compound, symmetry, system, measured, functional, result
Sn3Se2S2O2, -, 2D form, -, HSE03, E_vac − E_CBM 4.4 eV
CuI, P3m1, "2D form, 2 layers thick", -, PBE+D3(BJ), average electron effective mass 0.30 m0
GeSe2, I-42d, "neutral Ge vacancy defect (VGe), Ge-rich limit, 24-atom supercell", -, DFT-LDA, formation energy E_f 2.3 eV
Hf2Sn2S7Se, Cm, "neutral antisite Se on the S sublattice (SeS) (site 1 of 5), vs. pure elements, 24 atoms/cell", -, DFT (PBEsol), formation energy E_f 0.4 eV
corundum-type Ti2O3, -, -, "a = 5.155, c = 13.61 Å (corundum), density = 4486 kg/m³ (corundum, calculated density)", DFT (PBEsol), cell length a 5.044 Å; unit cell dimension c 13.89 Å; density 4.679 g cm⁻³; mean nearest-neighbour distance 2.000 Å; shortest interatomic contact 2.000 Å
cubic antiperovskite Ca3NP, -, -, -, r²SCAN+rVV10, hole effective mass mh* harmonically averaged over directions 0.285 m0; Hill shear modulus 57.29 GPa; VRH Young's modulus 133.9 GPa; elastic tensor component C11 161.5 GPa; elastic tensor component C12 20.40 GPa; elastic tensor component C44 49.83 GPa
Ag3BiSe3, R3c, -, -, HSE06 hybrid DFT, calculated band gap Eg 1.3 eV
GaAlNAs, R3m, "(11-20) facet, film thickness 7.1 Å", -, r²SCAN+rVV10, ionization potential (IP) 5.1 eV